Simulation summary

r2SCAN+rVV10 predicts that Mo(CO)6 adsorbed on a full inhibitor layer of iodoethane (bound by EtI + H* → C2H5* + HI; 4.5 per nm²) on a-Al$_{2}$O$_{3}$ with a surface OH coverage of 7.2 per nm² (surface cell area 1.11 nm²) (remark: one patch of a glass that a learned potential made; the slab has a lower form) has a minimum interatomic distance between O of the adsorbed molecule and Al of the substrate surface of 3.50 Å, a Mo height of the precursor above the pristine layer's top heavy atom of 1.1 Å and a net Bader charge on the adsorbed molecule of -0.03 e.